Crystal  Space group  Method  Calculated direct gap E_g^dir [eV]
orthorhombic AgK₂S₄V  Fddd  AM05  1.42